DFT results

HSE06 predicts that the BaInRh₂ (10-10) surface (space group P6₃/mmc, hexagonal) (12.0 Å film) has a density of states within about 0.2 eV of the Fermi level of 0.224 states/eV per atom.